Computed values

clean W(110), reaction MoO2Cl2 → MoO2Cl* + Cl* at a full inhibitor layer of aniline (bound by aniline → C6H6N* + ½ H2; 2.7 per nm²), less one molecule per cell,, 1.48 nm² cell, gas at 10 Pa by transition-state theory on r2SCAN+rVV10 (remark: not checked against measurements; with estimated vibrations) => log10 of the prefactor of the reaction from the adsorbed state in s⁻¹ (400 °C) 13.2, log10 of the rate constant of the reaction from the adsorbed state in s⁻¹ (400 °C) 9.6